Task: estimate the HSE06 result for C$_{\mathrm{N}}$ (next to 3 Cr and 3 Ti) in CrTi$_{2}$ZrN$_{4}$ (R3m) (1 out of 16) (remark: doubtful: it includes the strain energy of another functional's geometry).
Answer: substitution energy 1.4 eV

Q: What does AM05 give for Y$_{2}$HfP$_{3}$ (P-3m1)?
A: The average DOS within approximately ±0.4 eV of the Fermi level is 0.262 states/eV per atom.

Task: estimate the MACE-MPA-0 (machine-learned potential) result for a (110)-oriented La$_{3}$InGe surface (Fmmm) (8.7-Å-thick slab).
Answer: surface energy 0.9 J/m2

Q: What does TM give for a (100)-oriented TiVO$_{4}$ surface (I4$_{1}$md) (9.7-Å-thick slab)?
A: The magnetic moment per atom is 0.2 μB per atom.

Task: estimate the HSE06 result for C$_{\mathrm{i}}$[0] in Sr$_{8}$AuAs$_{5}$ (I-4) (28-atom supercell, referenced to the pure elements) (remark: doubtful: it includes the strain energy of another functional's geometry).
Answer: formation energy E$_{f}$ 3.5 eV

Q: What does r2SCAN give for Li$_{\mathrm{i}}$[0] in Sr$_{2}$AsCl (R-3m) (28 atoms per supercell)?
A: The maximum change in position of a host atom is 0.275 Å.

Task: estimate the HSEsol result for a (101)-oriented W$_{2}$Cr surface (I4/mmm) (11.6-Å-thick slab) (remark: doubtful: it includes the strain energy of another functional's geometry).
Answer: surface energy 4.4 J/m2

Q: What does MACE-MPA-0 (machine-learned potential) give for Sr2NiH5 (I4mm)?
A: The atomic volume is 13 Å3/atom.

Q: What does PBEsol give for WSi$_{5}$C$_{5}$N (P1) (middle one of the dopant pairs)?
A: The average DOS within approximately ±0.4 eV of the Fermi level is 0.440 states/eV per atom and the pair association energy (negative favors association) is 0.026 eV.

Q: What does OFR2 give for Vac$_{\mathrm{Ta}}$[0] (next to 5 Al, 7 Cu, 3 Ta and 1 W) in Ta$_{3}$WCu$_{4}$Al$_{4}$ (Cm) (36-atom supercell, referenced to the pure elements) (remark: doubtful: it includes the strain energy of another functional's geometry)?
A: The formation energy E$_{f}$ is 3.6 eV.

Q: What does RPA@r²SCAN give for ordered SnSe$_{0.5}$S$_{0.5}$ (Pm) (remark: doubtful: it includes the strain energy of another functional's geometry)?
A: The E$_{mix}$ (ref. SnSe and SnS, both Cmcm) is 3.283 meV per atom.

Task: estimate the PBEsol result for a (100)-oriented PbSn$_{4}$S$_{5}$ surface (I4) (4.6-Å-thick slab).
Answer: valence band maximum below the vacuum level 4.4 eV